Calculated properties

With r2SCAN+rVV10, we obtain for ordered Sb2Se0.5S1.5Te in Pm, no. 6 a cell volume per atom of 28.1 Å^3/atom.